## MgYIr2Ga2 in P-3m1, biaxial ε∥ = +1%, (0001) plane
HSE06 results
theoretical bandgap: 0.00 eV

## Ru3ZnGe2 in P4/mmm
HSE06 results
theoretical bandgap: 0.00 eV

## B20 chromium monogermanide in P213
HSE12 results
theoretical bandgap: 0.00 eV

## Na2YKI5Br in P1, at the lattice parameters of Na2YAgI5Br
r2SCAN results
theoretical bandgap: 3.77 eV

## ordered Al0.5Ga1.5Se3 in P1
HSE06 results
theoretical bandgap: 2.10 eV

## CdGa2S4 in I-4, on the lattice of ZnGa2S4
HSE06 results
theoretical bandgap: 3.49 eV
lab value: unstrained CdGa2S4 (defect chalcopyrite, I-4): band gap = 3.44 eV (298 K)

## ZrSe5 in Cmcm, -2.4% uniaxial strain along [001], other dimensions held
r2SCAN+D3(BJ) results
theoretical bandgap: 0.00 eV

## CN in Pnnm
PBEsol+D3(BJ) results
theoretical bandgap: 3.79 eV